DFT results

Calculations on ScY₂LuO₆ [#156] with r2SCAN yield a hole conductivity effective mass (directional harmonic mean) of 1.000 m_e.
Calculations on CuZn₂BS₄ [#82] with LDA yield a hole conductivity effective mass (directional harmonic mean) of 0.448 m_e and a highest zone-center phonon frequency of the computed cell of 647.4 cm-1.
With r2SCAN, we obtain for BaAg₂Te₂ [#164] a hole conductivity effective mass (directional harmonic mean) of 0.256 m_e.
Calculations on AsSeI [#156] with LDA yield a hole conductivity effective mass (directional harmonic mean) of 0.505 m_e.
With SCAN+rVV10, we obtain for LiMgHgSb [#216] (remark: doubtful: the gap is so narrow that the bands may be inverted) a hole conductivity effective mass (directional harmonic mean) of 0.071 m_e.
With HSE06+D3(BJ), we obtain for HfSe₂IBr [#5] a hole conductivity effective mass (directional harmonic mean) of 1.174 m_e and an E_mix (ref. HfSe₂I₂ and HfSe₂Br₂, both C2/m) of 11.62 meV/atom.
Calculations on W₂Mo₂Se₅Te₃ [#156] with optB88-vdW yield a hole conductivity effective mass (directional harmonic mean) of 1.206 m_e.
With r2SCAN, we obtain for CsNaIn2O2 [Cm] a hole conductivity effective mass (directional harmonic mean) of 2.370 m_e.
With mTASK, we obtain for CdBe₃Se₃Te [#160] a hole conductivity effective mass (directional harmonic mean) of 0.423 m_e.
Calculations on AuCuSc₂Te₄ [#121] with PBEsol yield a hole conductivity effective mass (directional harmonic mean) of 0.821 m_e.
Calculations on caesium silver bismuth bromide double perovskite (at a pressure of 2 GPa) with TASK yield a hole conductivity effective mass (directional harmonic mean) of 0.347 m_e.
Calculations on Sr₃SSe₂ [#71] with TASK yield a hole conductivity effective mass (directional harmonic mean) of 0.584 m_e.
With PBEsol, we obtain for BeHgZn₂Te₄ [#115] a hole conductivity effective mass (directional harmonic mean) of 0.175 m_e, a G_Hill of 23.13 GPa, a Young's modulus E in the Hill approximation of 60.18 GPa, a single-crystal elastic constant C11 of 85.15 GPa and a single-crystal elastic constant C12 of 24.15 GPa.
Calculations on BaSr₂TiSn₂O₉ [#156] with PBEsol (remark: doubtful) yield a hole conductivity effective mass (directional harmonic mean) of 1.060 m_e.
With PBEsol, we obtain for SrCd₂F₆ [#162] a hole conductivity effective mass (directional harmonic mean) of 3.630 m_e, a G_Hill of 18.75 GPa, a Young's modulus E in the Hill approximation of 50.97 GPa, a single-crystal elastic constant C11 of 97.45 GPa and a single-crystal elastic constant C12 of 61.59 GPa.
With MS2, we obtain for CsKAg₂O₄ [#5] (remark: doubtful) a hole conductivity effective mass (directional harmonic mean) of 3.448 m_e.
With LDA, we obtain for ScAsS₃Se [#1] a hole conductivity effective mass (directional harmonic mean) of 0.913 m_e.
Calculations on Ga₃AlP₂Sb₂ [#35] with PBEsol (remark: doubtful: the gap is so narrow that the bands may be inverted) yield a hole conductivity effective mass (directional harmonic mean) of 0.109 m_e.
With PBEsol, we obtain for lanthanum fluoroselenide (LaSeF) [#166] a hole conductivity effective mass (directional harmonic mean) of 0.711 m_e, a G_Hill of 18.33 GPa, a Young's modulus E in the Hill approximation of 49.88 GPa, a single-crystal elastic constant C11 of 99.40 GPa and a single-crystal elastic constant C12 of 40.74 GPa.
With r2SCAN+D3(BJ), we obtain for Mg₂Cd₂TeS₃ [#8] (remark: doubtful) a hole conductivity effective mass (directional harmonic mean) of 0.524 m_e.
Calculations on K2SeS [P63mc] with LDA yield a hole conductivity effective mass (directional harmonic mean) of 0.860 m_e.
With TASK, we obtain for CdSiSb2 [I-42d] a hole conductivity effective mass (directional harmonic mean) of 0.126 m_e.
Calculations on YInW₂O₈ [#164] with PBEsol yield a hole conductivity effective mass (directional harmonic mean) of 1.795 m_e, a G_Hill of 11.98 GPa, a Young's modulus E in the Hill approximation of 32.12 GPa, a single-crystal elastic constant C11 of 69.12 GPa and a single-crystal elastic constant C12 of 37.46 GPa.
Calculations on CsRbS [#216] with LDA (remark: doubtful) yield a hole conductivity effective mass (directional harmonic mean) of 2.214 m_e.
With PBEsol, we obtain for AlGa₂PAs₂ [#119] a hole conductivity effective mass (directional harmonic mean) of 0.172 m_e, a G_Hill of 44.58 GPa, a Young's modulus E in the Hill approximation of 111.6 GPa, a single-crystal elastic constant C11 of 143.1 GPa and a single-crystal elastic constant C12 of 27.58 GPa.
Calculations on SrBaNI [#164] with vdW-DF-cx (remark: doubtful) yield a hole conductivity effective mass (directional harmonic mean) of 3.734 m_e.
Calculations on Sr₃Ca₃As₄P₂ [#189] with r2SCAN+rVV10 yield a hole conductivity effective mass (directional harmonic mean) of 0.531 m_e and an E_mix (ref. Ca₃As₂P and Sr₃As₂P, both P-62m) of 11.58 meV/atom.
Calculations on AgZn2AlS4 [I-42m] with r2SCAN yield a hole conductivity effective mass (directional harmonic mean) of 0.708 m_e and a highest zone-center phonon frequency of the computed cell of 446.7 cm-1.
Calculations on Pb3S2Se [Immm] with r2SCAN (remark: doubtful) yield a hole conductivity effective mass (directional harmonic mean) of 0.143 m_e.
Calculations on In₂C₃N₆ [#155] with LDA yield a hole conductivity effective mass (directional harmonic mean) of 1.641 m_e.
Calculations on SrSi₄O₉ [#5] with r2SCAN (remark: doubtful) yield a hole conductivity effective mass (directional harmonic mean) of 2.225 m_e.
With r2SCAN, we obtain for CaS2 [I4/mcm] a hole conductivity effective mass (directional harmonic mean) of 0.463 m_e.